| Crystal | Space group | System | Method | Result |
|---|---|---|---|---|
| GaN | - | Ge–Ca complex (Ge_Ga–Ca_Ga) | DFT-r2SCAN | lowest energy found relative to the nearest-neighbour configuration for defects 4.5 Å apart in charge state 0 0.22 eV |
| tetragonal Ag2BaO2 | No. 141 | O-site vacancy (V_O), equilibrated with the crystal's decomposition phases | r2SCAN with HSE06 band edges | defect formation energy at mid-gap 2.31 eV |